r2SCAN meta-GGA run on Sr3In3Sn8 in Immm finished: states at Fermi level with spin-orbit coupling = 0.47 per eV per atom
r2SCAN meta-GGA run on CaLaNpO6 in P-31c finished: quadrupole coupling size (La) = 25.8 MHz, highest NQR line (La) = 5.52 MHz, field gradient Vzz (Np) = 21.1 ×10²¹ V/m², field gradient's asymmetry (Np) = 0.00, field gradient Vzz (O) = 3.25 ×10²¹ V/m², field gradient's asymmetry (O) = 0.07
r²SCAN+rVV10 run on Nd2(C3H2O6)3·6H2O in R32, no. 155 finished: bulk modulus = 40 GPa
r²SCAN+rVV10 run on C12H10Cl2Cu2N2 in P2_1/c, no. 14 finished: energy of formation = -0.09 eV/atom
r2SCAN meta-GGA run on Hf2CoPdCu2Al2 in P-4m2 finished: states at Fermi level with spin-orbit coupling = 0.34 per eV per atom
r²SCAN+U run on SrMnCr2O8 in P-3m1, no. 164 finished: shear modulus = 22.0 GPa, Young's modulus = 59.4 GPa, Poisson ratio = 0.35, density = 3.48 g/cm³, hydrostatic bulk modulus = 65.5 GPa, universal anisotropy index = 1.9
r²SCAN+rVV10 run on K2GaP2 in P2_1/c, no. 14 finished: mean Bader charge (K) = 0.78 e, mean Bader charge (Ga) = 0.57 e, mean Bader charge (P) = -1.07 e
r2SCAN meta-GGA run on GaAm2SbO7 in Imma, no. 74 finished: energy of formation = -2.53 eV/atom
r²SCAN+U run on MgV4Sb2(PO4)6 in C2 finished: mean Bader charge (Mg) = 1.78 e, mean Bader charge (V) = 1.85 e, mean Bader charge (Sb) = 2.07 e, mean Bader charge (P) = 3.88 e, mean Bader charge (O) = -1.53 e
r2SCAN meta-GGA run on Zr2Ni4AlSb in P-3m1, no. 164 finished: resistivity times mean free path along worst axis = 34.3 ×10⁻¹⁶ Ω m²
r2SCAN meta-GGA run on AgCu4F8 in C2/m finished: log moment slope with log volume = 0.02, hydrostatic bulk modulus = 19.8 GPa
r²SCAN+U run on LaNiF7 in P2_1/c, no. 14 finished: quadrupole coupling size (Ni) = 1.25 MHz, highest NQR line (Ni) = 0.638 MHz